We ran GGA-PBEsol on AuTa$_{2}$Zr (Ama2) and found that its mean nearest-neighbour (NN) distance of tantalum for a coordination number of 14 is 3.056 angstrom.